Compound, Symmetry, Theory, Remark, Result
Co2Ru2Ni3, "R3m, No. 160", SevenNet-l3i5 (machine-learned potential), -, G_VRH 79.61 GPa; E_VRH 209.9 GPa; C11 333.6 GPa; C12 135.2 GPa; C13 111.7 GPa; C33 346.7 GPa
Zr3Ga5, "Pmmm, No. 47", SevenNet-l3i5 (machine-learned potential), doubtful: it relaxed to a cell whose proportions differ from the given one's by over 8%, G_VRH 25.60 GPa; E_VRH 70.99 GPa; VRH Poisson's ratio 0.387; isotropic aggregate V_P 4.441 km/s; isotropic aggregate V_S 1.909 km/s; Debye characteristic temperature from elastic data 243.3 K